First-principles data

| Formula | System | Method | Remark | Result |
|---|---|---|---|---|
| SiMe4 adsorbed on bare AlN(10-10) | coverage 1.08 per nm², reacted: split into SiC3H9 (on Al and N) and CH3 (on Al), 1 Si-C bond opened | RPBE-D3//r2SCAN+rVV10 | not checked against measurements; other products may be lower | reactive chemisorption energy, gas-phase reference (negative = exothermic) -2.06 eV |
| antiparallel bilayer of CdI2-type CaCl2 on InSe sliding from AbbA BaC to AbbA CbA stacking | registry given bottom first, anions in caps, strained to a shared lattice constant a | r2SCAN+rVV10 | not checked against measurements | lattice constant a 4.026 Å; biaxial strain in the InSe layer 0.52 %; biaxial strain of the CdI2-type CaCl2 layer -1.2 %; shift in the vacuum electrostatic potential step, Δ(V_above − V_below) 64.7 mV; 2D switchable OOP polarization (half the absolute change in dipole moment per area) 0.287 pC/m; interlayer binding energy (in AbbA BaC stacking) 11.62 meV/Å² |
| CH3CH2CH2C(ads) → CH3CH2CHC(ads) + H(ads) on Al-terminated θ-phase CuAl2(001) | - | rev-vdW-DF2 | this method missed its lab check; the surface itself rearranges | forward barrier Ea,fwd, referenced to the adsorbed reactant 1.15 eV |
| lone Ni adatom at a square-microfaceted A step on Ru(0001) | - | RPBE | the same calculation in r2SCAN+rVV10 missed its lab check on metal adatoms | step-foot adsorption energy, E_ads = E(slab+atom) − E(slab) − E(atom) -4.361 eV |
| the reaction SiClOC(CH3)(CHC(CH3)(O))* → acac* + SiCl* on Ni/Si-terminated NiSi(111) | acac: acetylacetonate | harmonic transition-state theory on optB88-vdW//rev-vdW-DF2 | the same calculation in rev-vdW-DF2 missed its lab check on barriers; the barrier may be too low, as DFT didn't follow the whole path | base-10 logarithm of the forward reaction rate constant in s⁻¹ at 200 °C 7.3; base-10 logarithm of the forward reaction rate constant in s⁻¹ at 300 °C 8.5; base-10 logarithm of the forward reaction rate constant in s⁻¹ at 400 °C 9.4; log10(k_rev/s⁻¹) at 300 °C, per site at unit coverages 3.9 |
| MoCl3 adsorbed on Si-terminated Mo5Si3(110) | - | detailed balance with unit sticking on optB88-vdW//rev-vdW-DF2 | the same calculation in rev-vdW-DF2 missed its lab check on binding energies | log₁₀ of the desorption rate coefficient in s⁻¹ at 200 °C -31.4; log₁₀ of the desorption rate coefficient in s⁻¹ at 300 °C -22.7; log₁₀ of the desorption rate coefficient in s⁻¹ at 400 °C -16.7 |
| gas-phase reaction Ru(EtCp)(dmpd) + H2O → Ru(EtCp)(OH) + Hdmpd | dmpd: 2,4-dimethylpentadienyl | CCSD(T)//PBE0-D3(BJ) | not checked against measurements | molar enthalpy of reaction, Δ_rH_m, at 298 K 203.8 kJ mol⁻¹ |
| two-atom system of uncharged Xe and W in free space | lowest state found, E(AB) − E(A) − E(B) | scalar-relativistic ωB97M-V | not checked against measurements; lacks spin-orbit coupling, which matters here | potential energy of interaction with the atoms 3.25 Å apart 0.049 eV |